At the B3LYP-D4/C-PCM with 12 explicit outer waters level, the aqueous [Co(C6H4NO2)(H2O)4]⁺ ion (octahedral, quartet, ligand bound by 1 carboxyl O and 1 ring N; ligand, in any protonation state: picolinate) shows a mean length of the Co–O bonds to the ligand's carboxyl donors of 2.108 Å, an average distance between Co and the coordinating ring N of the ligand of 2.116 Å, a d_avg(Co–OH₂) of 2.138 Å, a number of hydrogen bonds accepted from the solute by outer-shell water molecules of 8 and a number of HOH···solute hydrogen bonds from the outer waters of 4.

According to B3LYP-D4/C-PCM with 12 explicit outer waters, the aqueous [Co(C3H3O4)(H2O)5]⁺ ion (octahedral, quartet, ligand bound by 1 carboxyl O, protonated at carboxyl O; ligand, in any protonation state: malonate) has a mean length of the Co–O bonds to the ligand's carboxyl donors of 2.111 Å, a d_avg(Co–OH₂) of 2.142 Å, a number of hydrogen bonds accepted from the solute by outer-shell water molecules of 9 and a number of HOH···solute hydrogen bonds from the outer waters of 4.

At the B3LYP-D4/C-PCM with 12 explicit outer waters level, the aqueous [Co(C3H2O4)(H2O)4]⁺ ion (octahedral, singlet, ligand bound by 2 carboxyl O; ligand, in any protonation state: malonate) (remark: a structure keeps a stray imaginary mode) shows a mean length of the Co–O bonds to the ligand's carboxyl donors of 1.867 Å, a d_avg(Co–OH₂) of 1.937 Å, a number of hydrogen bonds accepted from the solute by outer-shell water molecules of 8 and a number of HOH···solute hydrogen bonds from the outer waters of 4.

At the B3LYP-D4/C-PCM with 12 explicit outer waters level, [Co(C2O4)(H2O)4]⁰(aq) (octahedral, quartet, ligand bound by 2 carboxyl O; ligand, in any protonation state: oxalate) shows a mean length of the Co–O bonds to the ligand's carboxyl donors of 2.093 Å, a d_avg(Co–OH₂) of 2.149 Å, a number of hydrogen bonds accepted from the solute by outer-shell water molecules of 8 and a number of HOH···solute hydrogen bonds from the outer waters of 6.

According to B3LYP-D4/C-PCM with 12 explicit outer waters, aqueous [Co(C4H5NO4)(H2O)3] (octahedral, quartet, ligand bound by 1 amine N and 2 carboxyl O; ligand, in any protonation state: iminodiacetate) has a mean length of the Co–O bonds to the ligand's carboxyl donors of 2.111 Å, an average distance from cobalt to the coordinated amino nitrogen of 2.161 Å, a d_avg(Co–OH₂) of 2.149 Å, a number of hydrogen bonds accepted from the solute by outer-shell water molecules of 7 and a number of HOH···solute hydrogen bonds from the outer waters of 7.

At the B3LYP-D4/C-PCM with 12 explicit outer waters level, [Co(C2O4)2(H2O)2]²⁻ dissolved in water (octahedral, quartet, ligand bound by 4 carboxyl O; ligand, in any protonation state: oxalate) shows a mean length of the Co–O bonds to the ligand's carboxyl donors of 2.106 Å, a d_avg(Co–OH₂) of 2.133 Å, a number of hydrogen bonds accepted from the solute by outer-shell water molecules of 4 and a number of HOH···solute hydrogen bonds from the outer waters of 10.